Computed values

NbVRu2 in #123 by HSE12s -> second-order elastic constant C44 75.55 GPa